| Formula | Symmetry | Case | Method | Remark | Result |
|---|---|---|---|---|---|
| Rh growth on Rh(111) by thermal ALD with sequential exposures to Rh(hexafluoroacetylacetonate)(CO)₂ and N₂O | - | doses: 10 Pa for 2 s then 100 Pa for 10 s, with 5 s purges, hfac: hexafluoroacetylacetonate | a mean-field microkinetic model on rev-vdW-DF2 (worse than guessing on published processes) | this model missed its lab check; the model has no sink for the precursor's carbon, so any that stays limits growth; self-limited growth | net per-cycle Rh growth at 300 °C 3.1 atoms/nm²; net per-cycle Rh growth at 400 °C 4.7 atoms/nm² |
| a free-standing (011) film of 8 cation layers cut from polar orthorhombic (Pca21) Hf0.5Zr0.5O2 | - | polar axis c, Hf and Zr in alternate planes, with 2 H2O taken up on each face and 1 × (H⁺ taken off on the positive face and H⁺ added on the negative face) per 37 Å² cell | r2SCAN+rVV10 | not checked against measurements | average metal–oxygen bond distance for O bonded to 3 cations at the positively poled surface 2.10 Å; mean QTAIM charge of O with 3 nearest-neighbour cations at the polarisation's positive face -1.30 e; mean metal–OH distance for OH bonded to 1 metal atom at the positive polar face 1.96 Å; ⟨q_Bader⟩ for OH coordinated by 1 cation on the positive polar face -0.64 e; avg. OH–cation bond length (CN 2, positive polar face) 2.19 Å; average Bader charge q_B of OH bridging 2 cations on the positively polarised face -0.70 e |
| PdIn | Pm-3m | - | r²SCAN | not checked against measurements | Fermi surface area (both spin channels included) 33.8 Å⁻²; ⟨v_F⟩ 11.9 ×10⁵ m/s; electronic density of states at the Fermi energy, N(E_F) 0.307 states/(eV atom) |
| Si in the Σ = 5 (210) symmetric tilt boundary of fcc Ir, tilt axis [001] | - | taking the place of iridium atoms, 1.21 solute atoms per square nanometre | r2SCAN + Landauer transport | this method missed its lab check on pure metals' clean boundaries; may not be converged | solute contribution to the specific grain boundary resistance 0.112 fΩ m²; RA product 0.568 fΩ m²; mean electron reflectivity 53.8 %; Landauer conductance per unit cross-sectional area 0.9476 ×10¹⁵ S/m² |
| neutral Si–N hydrolysis of Si(NHSiH₃)₂(NH₂)-NH₂ (Si3N4 cluster model) in water | - | associative reaction in pure water with 3 more waters included explicitly | ωB97M-V/SMD//B3LYP-D4 | this method missed its lab check; the change with temperature is unreliable; ωB97M-V's Si-N barriers are far below those from measured etch rates | activation free energy at 80 °C (largest rise from the reactants or any earlier minimum) 91.2 kJ mol⁻¹; log10 of the per-bond transition state theory rate in s⁻¹ at 80 °C in pure H2O -0.6; activation free energy at 160 °C (largest rise from the reactants or any earlier minimum) 105.0 kJ mol⁻¹; log10 of the per-bond transition state theory rate in s⁻¹ at 160 °C in pure H2O 0.3 |
| gas-phase reaction SiCl2I2 → SiCl2 + I2 | - | - | transition-state theory on PBE0-D3(BJ) with Lindemann falloff | the same calculation in ωB97M-V missed its lab check on main-group rates | log10 of the first-order rate constant in s⁻¹ at 300 °C under 100 Pa of N₂ -13.5 |
| bare α-Al2O3(0001) | - | F atom (bonded to C; one of 2 alike) of intact adsorbed CHF3, coverage 0.73 per nm² | r2SCAN+rVV10 | - | interatomic distance between bonded F and C atoms 1.31 Å; Δz above the uppermost heavy atom of the adsorbate-free surface 2.8 Å |
| OSG network (SiCOH) of composition Si₃₂C₁₆O₄₈H₃₂ whose bridging units are 25% CH₂ | - | reaction Si-C + NH3 → Si-NH2 + H-C of one molecule with one Si-C bond, for one representative 1.85 Å Si–C bond, attacked Si coordinated by 2 O and 2 C, leaving C by 2 H and 2 Si, at 110°, 110° and 111° to the breaking bond | r2SCAN on r2SCAN+rVV10 geometries | barely checked against measurements; the glass is a bond-switching model; probably about 0.2 eV too low, to judge by coupled cluster on molecules | energy of the transition state with respect to the separated reactants (free molecule and glass) 2.35 eV; activation barrier ΔE‡ referenced to the molecule's most stable precursor state at the bond 2.65 eV |